| Formula | Case | Functional | Remark | Result |
|---|---|---|---|---|
| an isolated pair of neutral I and Lu atoms | lowest electronic state found, relative to the separate atoms | scalar-relativistic MP2 | not checked against measurements | V(r = 0.4 Å) 8226.4 eV; V(r = 0.45 Å) 5655.0 eV; V(r = 0.8 Å) 734.7 eV; V(r = 0.9 Å) 453.9 eV; V(r = 1 Å) 293.1 eV; V(r = 1.1 Å) 194.2 eV |
| an isolated pair of neutral Br and Ir atoms | lowest electronic state found, relative to the separate atoms | scalar-relativistic MP2 | not checked against measurements | V(r = 0.5 Å) 3176.5 eV; V(r = 0.6 Å) 1662.3 eV; V(r = 0.7 Å) 939.1 eV; V(r = 0.8 Å) 562.7 eV; V(r = 0.9 Å) 347.3 eV; V(r = 1 Å) 216.1 eV |
| single gas-phase pair of neutral Ti and Ni atoms | state: lowest found, energy reference: free atoms | scalar-relativistic MP2 | not checked against measurements | V(r = 1.1 Å) 32.17 eV |
| an isolated pair of neutral O and Zr atoms | lowest electronic state found, relative to the separate atoms | scalar-relativistic r2SCAN | not checked against measurements | V(r = 0.45 Å) 897.1 eV; V(r = 0.5 Å) 667.9 eV; V(r = 0.6 Å) 383.4 eV; V(r = 0.7 Å) 218.1 eV |